With HSE06, we obtain for Ti3PbB (Pm-3m) a wavenumber of the lowest-lying optical phonon at the Brillouin zone centre (negative if imaginary) of 138.8 cm-1.